First-principles data

Q: What does DFT-HSE06 give for Au1 Co4 Ni1 in P4/mmm, No. 123?
A: The calculated electronic band gap is 0.00 eV.

Task: estimate the DFT-PBEsol result for Ir3Li in P4/mmm (on the lattice of Ir3Zn).
Answer: ρλ along the c-axis 9.070 10⁻¹⁶ Ω m²

Task: estimate the DFT-r2SCAN result for ordered TiPtSn$_{0.5}$Si$_{0.5}$ in P$\bar{4}$m2, No. 115 (remark: doubtful).
Answer: electron effective mass m* 0.63 m_0

Q: What does DFT-r2SCAN give for Al2 Ba3 In3 Pt3 Zn1 in Cm, No. 8?
A: The D$_{calc}$ is 7.551 g cm⁻³, the nearest-neighbor distance averaged over all atoms is 2.863 Å, the lattice parameter along the a axis is 7.824 Å, the b lattice parameter is 13.56 Å, the c-axis lattice parameter is 6.595 Å and the β (conventional cell) is 113.3 degrees.

Q: What does DFT-HSE06 give for AgAlSe2 in P3m1 (-0.75% uniaxial strain along [1-100]) (remark: without LO-TO splitting)?
A: The highest optical phonon frequency at Γ is 370 cm-1.

Task: estimate the DFT-HSE06 result for As1 Os1 Sb1 in Pmn2$_{1}$, No. 31.
Answer: calculated minimum vertical band gap 1.532 eV

Q: What does GAM give for ordered HgS$_{0.25}$Se$_{0.5}$Te$_{0.25}$ in P$\bar{4}$m2, No. 115?
A: The elastic stiffness coefficient c$_{44}$ is 17.55 GPa, the Voigt-Reuss-Hill Poisson ratio ν$_{VRH}$ is 0.334, the polycrystalline longitudinal sound velocity is 2.668 km/s, the transverse wave speed c$_{T}$ in a polycrystalline solid is 1.332 km/s and the elastic Debye temperature θ$_{D}$ is 138.4 K.

Q: What does PBEsol+DMFT give for NbSi in Pnma?
A: The largest paramagnetic-state d-shell local moment at long times is 0.094 Bohr magnetons, the instantaneous d-shell moment (maximum over sites) is 1.724 Bohr magnetons and the quasiparticle mass enhancement factor m*/m$_{b}$ is 1.093.

Task: estimate the MACE-MPA-0+D3(BJ) (machine-learned potential) result for SrZnAsH in P3m1.
Answer: isotropic shear modulus μ (Hill approximation) 36.84 GPa, E$_{VRH}$ 88.73 GPa, elastic stiffness coefficient c$_{11}$ 128.2 GPa, elastic stiffness coefficient c$_{12}$ 39.14 GPa, elastic stiffness coefficient c$_{13}$ 23.25 GPa and elastic stiffness coefficient c$_{33}$ 59.47 GPa

Task: estimate the DFT-PBEsol result for Mg1 S3 Sn2 in I4/mmm, No. 139.
Answer: lowest zone-center optical phonon frequency (negative if imaginary) 35.21 cm-1

Task: estimate the DFT-r2SCAN result for Al2 Ga3 In1 N6 in P3m1, No. 156.
Answer: electron effective mass m* 0.23 m_0

Q: What does PET-OMat-S (machine-learned potential) give for Ce2N2Te in P-3m1?
A: The isotropic shear modulus μ (Hill approximation) is 46.03 GPa, the E$_{VRH}$ is 117.9 GPa, the elastic stiffness coefficient c$_{11}$ is 147.9 GPa, the elastic stiffness coefficient c$_{12}$ is 69.19 GPa, the elastic stiffness coefficient c$_{13}$ is 57.77 GPa and the elastic stiffness coefficient c$_{33}$ is 142.6 GPa.

Q: What does optB88-vdW give for Ir3InAl2 in P4/mmm?
A: The density of states N(E) averaged over approximately E$_{F}$ ± 0.2 eV is 0.301 states/eV per atom.

Task: estimate the DFT-r2SCAN result for Al1 Si2 Zr2 in Immm, No. 71.
Answer: ΔH$_{f}$ -0.80 eV per atom

Q: What does vdW-DF2 give for half-Heusler ZrPdGe (remark: without LO-TO splitting)?
A: The highest optical phonon frequency at Γ is 193 cm-1.

Q: What does DFT-r2SCAN give for Cl1 O3 Sc1 Sr2 in P4/nmm, No. 129 (-1.5% [110] uniaxial strain)?
A: The low-frequency dielectric constant is 22.8.

Task: estimate the r2SCAN-L result for B2 Mn2 Rh1 in Cmmm, No. 65.
Answer: density of states N(E) averaged over approximately E$_{F}$ ± 0.2 eV 0.467 states/eV per atom, spin polarization around the Fermi energy -5.88 % and highest spin moment of any atom 2.869 Bohr magnetons

Task: estimate the rVV10 result for I6 Mg2 Zn1 in C2/m, No. 12.
Answer: calculated minimum vertical band gap 2.098 eV

Task: estimate the DFT (LDA) result for In2GaAlP4 in Cm (-2.4% biaxial strain in the (100) plane).
Answer: volume 21.5 Å^3/atom

Q: What does DFT (LDA) give for Al3 As6 Ga2 In1 in Pmm2, No. 25?
A: The volume is 23.1 Å^3/atom.

Task: estimate the r2SCAN+D3(BJ) result for In1 Sb1 Se1 Te2 in C2/m, No. 12.
Answer: lattice parameter along the a axis 20.24 Å, b lattice parameter 4.152 Å, c-axis lattice parameter 7.303 Å, D$_{calc}$ 6.216 g cm⁻³, nearest-neighbor distance averaged over all atoms 2.837 Å and β (conventional cell) 96.30 degrees

Q: What does DFT-PBEsol give for C1 Hf2 N3 Ta2 in Cmmm, No. 65?
A: The lowest zone-center optical phonon frequency (negative if imaginary) is 75.31 cm-1.

Q: What does DFT-HSE06 give for Ba3 S2 Se4 Sr3 in Cm, No. 8?
A: The calculated electronic band gap is 2.96 eV.

Task: estimate the DFT-PBEsol result for ordered AlP$_{0.4}$As$_{0.6}$ in I$\bar{4}$m2, No. 119.
Answer: volume 21.9 Å^3/atom

Task: estimate the MS1 result for tungsten dinitride in Fd$\bar{3}$m, No. 227 (ε$_{biax}$ = +3.6% in the (001) plane, all other strains zero).
Answer: calculated minimum vertical band gap 0.570 eV

Q: What does PET-OMat-S (machine-learned potential) give for Ca2Pd3Si in R-3m?
A: The lowest zone-center optical phonon frequency (negative if imaginary) is 81.89 cm-1.

Task: estimate the EAM (force field) result for Ag3 Co4 Ti1 in I4/mmm, No. 139.
Answer: elastic stiffness coefficient c$_{44}$ 80.42 GPa, Voigt-Reuss-Hill Poisson ratio ν$_{VRH}$ 0.351, polycrystalline longitudinal sound velocity 4.969 km/s, transverse wave speed c$_{T}$ in a polycrystalline solid 2.383 km/s and elastic Debye temperature θ$_{D}$ 328.2 K

Q: What does DFT-PBEsol give for TaSbO in P21/c?
A: The volume is 17.4 Å^3/atom.

Q: What does DFT-HSE06 give for In1 Sc2 Zr1 in P4/mmm, No. 123 (-1% (001) biaxial strain) (remark: without LO-TO splitting)?
A: The highest optical phonon frequency at Γ is 206 cm-1.

Q: What does r2SCAN+rVV10 give for Na3 S2 Sb1 Se2 in Fmm2, No. 42?
A: The directional harmonic mean hole mass ⟨1/m$_{h}$*⟩⁻¹ is 0.783 m_0.

Task: estimate the DFT-HSE06 result for Ba2 Ca1 Mg1 Se6 Zn2 in C2/m, No. 12 (remark: doubtful: it includes the strain energy of another functional's geometry).
Answer: E$_{mix}$ (ref. BaCaZnSe$_{3}$ and BaMgZnSe$_{3}$, both Cmcm) -2.102 meV atom⁻¹

Q: What does DFT-r2SCAN give for Mo1 O8 V2 in Cm, No. 8?
A: The ΔH$_{f}$ is -2.30 eV per atom.